DFT results

With r²SCAN+rVV10, we obtain for the reaction Ru(CO)3(dmbd·H)* + H2 → RuH(CO)3* + dmbd·H2 on TiN(111), with a full layer of O in the places of the next N, and H on one O in three, carrying the product of O-H* + Ru(dmbd)(CO)3 → O-Ru(CO)3(dmbd·H)* (lateral cell area: 0.93 nm²) (remark: the reference surface relaxed to a lower form) a final-state (FS) bond length of the new Ru–H bond of 1.67 Å.